BaAu2GaGe (I-4m2) was studied in r2SCAN, where its density of states at the Fermi energy equals 0.44 per eV per atom.

Within r2SCAN+rVV10, CaSb$_{3}$ (P$\bar{1}$) is found to have a density of states at the Fermi energy of 0.046 per eV per atom.

Nb$_{5}$S$_{8}$ (P312) was studied in r2SCAN+rVV10, where its density of states at the Fermi energy equals 0.28 per eV per atom.

Fe6NiPt (Cmmm) was studied in r2SCAN, where its density of states at the Fermi energy equals 0.54 per eV per atom.

NbCo$_{4}$Al$_{5}$ (P4/mmm) was studied in r2SCAN, where its density of states at the Fermi energy equals 0.32 per eV per atom.

Within r2SCAN, Ra$_{2}$MgRuO$_{6}$ (Fm$\bar{3}$m) is found to have a density of states at the Fermi energy of 0.48 per eV per atom.

Within r2SCAN, Pd$_{2}$Pt$_{2}$Au$_{3}$ (C2/m) is found to have a density of states at the Fermi energy of 0.67 per eV per atom.

Sc$_{4}$Pd$_{2}$ZnIn (R$\bar{3}$m) was studied in r2SCAN, where its density of states at the Fermi energy equals 0.63 per eV per atom.

Within r2SCAN, SrPd2Si (Cmcm) is found to have a density of states at the Fermi energy of 0.39 per eV per atom.

ThZn$_{2}$ (P6/mmm) was studied in r2SCAN, where its density of states at the Fermi energy equals 1.08 per eV per atom.

GdTcRhSi2 (I-4m2) was studied in r2SCAN, where its density of states at the Fermi energy equals 0.52 per eV per atom.

Within r2SCAN, Ta2MnRh (P4/mmm) is found to have a density of states at the Fermi energy of 0.64 per eV per atom.

Sr$_{2}$Mo$_{3}$As$_{3}$ (P$\bar{6}$m2) was studied in r2SCAN, where its density of states at the Fermi energy equals 0.12 per eV per atom.

Ta$_{3}$WRu (Cmcm) was studied in r2SCAN, where its density of states at the Fermi energy equals 0.28 per eV per atom.

Sr$_{2}$RhIrGe$_{2}$ (Ibam) was studied in r2SCAN+rVV10, where its density of states at the Fermi energy equals 0.47 per eV per atom.

NiIr$_{6}$Ga$_{5}$ (Immm) was studied in r2SCAN, where its density of states at the Fermi energy equals 0.31 per eV per atom.